Computed values

r²SCAN predicts that a (110) film of WRu<sub>2</sub>Si (~8 Å thick, indexed on the ordered crystal's axes, outermost Ru replaced by Fe) has an electronic density of states near the Fermi level (within about 0.2 eV) of 0.643 states/eV per atom, a spin polarisation of the electronic states near the Fermi level of -30.37 % and a largest single-site spin moment (m<sub>max</sub>) of 2.393 μ_B.
v2-sregTM predicts that the Rb<sub>2</sub>NbF<sub>2</sub>Br<sub>4</sub>(110) surface in C2/m (11.9 Å thick film) (remark: doubtful: a missing or small moment may come from starting with too little spin, or none) has an electronic density of states near the Fermi level (within about 0.2 eV) of 0.552 states/eV per atom.
GGA-PBEsol gives the ScHfN<sub>2</sub>(110) surface in P4/mmm (4.5 Å thick film) an electronic density of states near the Fermi level (within about 0.2 eV) of 0.355 states/eV per atom.
r²SCAN gives the SrAu<sub>6</sub>Si(10-10) surface in R-3m (7.7 Å thick film) an electronic density of states near the Fermi level (within about 0.2 eV) of 0.280 states/eV per atom.